Computed values

YNiCuZn in R3m by HSE06 → lowest ω_opt(Γ) (< 0 if imaginary) 99.88 cm^-1
TlGeSbCl6 in P312, No. 149 by vdW-DF2 (remark: doubtful: it relaxed to a cell whose proportions differ from the given one's by over 8%) → lowest ω_opt(Γ) (< 0 if imaginary) -28.56 cm^-1
ScRhNiIn in F-43m, No. 216 by HSE06 → lowest ω_opt(Γ) (< 0 if imaginary) 128.7 cm^-1
Cu4SnGeS6 in Cm, No. 8, +3% biaxial strain in the (100) plane, other dimensions held by r2SCAN → lowest ω_opt(Γ) (< 0 if imaginary) 56.65 cm^-1
CsAg2ScP2O8 in P-3m1, on the lattice of CsK2ScP2O8 by r2SCAN → lowest ω_opt(Γ) (< 0 if imaginary) -159.7 cm^-1
CaTaP2 in R-3m, No. 166 by PBEsol → lowest ω_opt(Γ) (< 0 if imaginary) 141.7 cm^-1
Al5AsSb4 in R3m, No. 160, at 2 GPa by PBEsol → lowest ω_opt(Γ) (< 0 if imaginary) 36.06 cm^-1, direction-averaged lattice contribution to the thermal conductivity at 300 K 24.02 W/m-K, lattice contribution to the thermal conductivity normal to the c axis at 300 K 25.61 W/m-K, directionally averaged lattice thermal conductivity at 300 K without isotope scattering 24.36 W/m-K
Ti2ZnN in P63/mmc by r2SCAN → lowest ω_opt(Γ) (< 0 if imaginary) 85.44 cm^-1